Calculated properties

According to vdW-DF2, Pb_Sn in TiNbZnSn [Pmmm] (1 in 8) has a D(E) averaged from about 0.4 eV below to about 0.4 eV above EF of 0.547 states/eV per atom. At the HSE06 hybrid DFT level, Hf_Zr in ZrCoSi [Pnma] (1 in 8) shows a D(E) averaged from about 0.4 eV below to about 0.4 eV above EF of 0.456 states/eV per atom. According to HSE06 hybrid DFT, Cd_Al (site 1 of 3) in Sr2MgIn3Al4 [P-4m2] (1 in 16) has a D(E) averaged from about 0.4 eV below to about 0.4 eV above EF of 0.226 states/eV per atom. According to N12, CaY2Au2AgIn3 [Imm2] has a D(E) averaged from about 0.4 eV below to about 0.4 eV above EF of 0.464 states/eV per atom.